Formula; System; Theory; Remark; Core-level C 1s binding energy (from the vacuum level of the adsorbate-free surface, calibrated to one measured line) [eV]
α-cristobalite SiO2(101) with 4.9 single silanols per nm²; "C atom (in C2H2; bonded to H and C, and to Si of the surface) of reacted C2H2 (turned into C2H3O (with OH from the slab, on Si)), coverage 0.61 per nm²"; r2SCAN ΔSCF on r2SCAN+rVV10 geometries; "its lab check passed, but had no case like this; other products may be lower"; 289.55